Computed values

| formula | space group | method | result |
|---|---|---|---|
| Na2InPuBr6 | R3 | r2SCAN+U | 4p orbital population per Br atom (occupied states) 5.5; Br 4p-band center vs. VBM (occupied states) -2.27 eV |
| intermetallic TmCoGa₅ | P4/mmm | DFT (r2SCAN) | ε_1 at 633 nm 7.7; imaginary part of the dielectric function at 633 nm 23 |
| CoP₂O₆ | C2/c | r2SCAN+U | elastic constant C44 53.6 GPa; elastic constant C55 52.3 GPa; elastic constant C66 48.0 GPa; elastic constant C15 5.6 GPa; elastic constant C25 -4.9 GPa; elastic constant C35 -26.4 GPa |
| GaCrTe₃ (gallium chromium telluride) | Pnma | r2SCAN+rVV10 | DOS effective mass m_d* of the conduction band 1.3 m_0; effective conduction band density of states (300 K) 3.7e+19 cm^-3; separation between the lowest conduction band and the next one of the same spin 0.00 eV; exchange splitting between the conduction band minima of the two spin channels 0.56 eV; hole mass 0.95 m_0; density-of-states mass m_d* for holes 1.0 m_0 |
| intermetallic Pd₂AgAu₅ | Pbam | hybrid DFT (HSE06) | computed energy band gap 0.00 eV |
| Rb₂CuMnBr₆ (rubidium copper manganese bromide) | I4/mmm | r2SCAN+U+rVV10 | magnetic moment per atom 0.40 μ_B/atom |
| Zr₄AsN₂S | P-6m2 | DFT (r2SCAN) | E_f -1.68 eV atom⁻¹ |
| RbKRuCl6 | P312 | r2SCAN+rVV10 shifted to the HSE06 gap | computed optical absorption onset relative to E_g 0.63 eV; direct absorption onset at α = 10 μm⁻¹ 3.03 eV; α_direct at λ = 589 nm 0.16 per μm; photovoltaic efficiency limit of a 0.5 μm film from direct optical transitions 7.7 % |
| ReNClF₅ | P2₁/m | r2SCAN+rVV10 | DOS effective mass m_d* of the conduction band 28 m_0; effective conduction band density of states (300 K) 3.7e+21 cm^-3; energy offset of the second conduction band from the first 0.00 eV; hole mass 5.4 m_0; density-of-states mass m_d* for holes 8.3 m_0; effective density of states at the valence band edge at 300 K 6e+20 cm^-3 |
| Ca2Cu4Si3P | P4mm | DFT (r2SCAN) | wavelength at the reflectance minimum 520 nm; reflectance at the dip 38 % |
| intermetallic TiZn₂Sn | P4/mmm | DFT (r2SCAN) | ρλ along the worst axis 16.3 ×10⁻¹⁶ Ω m² |
| CaLa3Au2 | Pmc21 | DFT (r2SCAN) | calcium electric field gradient (V_zz) -0.64 ×10²¹ V/m²; EFG asymmetry parameter η at the Ca site 0.01; size of the Ca NMR quadrupolar coupling C_Q 0.634 MHz; position of the highest-frequency peak in the calcium NQR spectrum 0.136 MHz |
| LaGaSi (lanthanum gallium silicide) | I4₁md | DFT (r2SCAN) | 4p orbital population per Ga atom (occupied states) 2.1; E_F-referenced center of mass of the occupied Ga 4p partial DOS -3.28 eV; 3p orbital population per Si atom (occupied states) 2.8; E_F-referenced center of mass of the occupied Si 3p partial DOS -3.19 eV |
| Hf4Al2CN | P-3m1 | DFT (r2SCAN) | bare conduction-electron plasma energy E_p 4.01 eV; minimum unscreened ħω_p over polarizations 3.64 eV; lowest plasmon frequency 17.33 eV; fraction of incident sunlight absorbed by an opaque specimen 48 %; VLT (10 nm film) 29 %; hyperbolic window width 0.00 eV |
| intermetallic YZr₂Zn | P4mm | DFT (r2SCAN) | C_abs/V of a small sphere in water (400–700 nm) 17 μm²/μm³; C_abs/V of a small sphere in water (700–1350 nm) 4.9 μm²/μm³ |
| C₂₄H₂₄F₆PS₁₆ | P-1 | r2SCAN+rVV10 | average net Bader charge per C atom -0.18 e; average net Bader charge per H atom 0.06 e; average net Bader charge per P atom 3.99 e; average net Bader charge per S atom 0.24 e; average net Bader charge per F atom -0.83 e |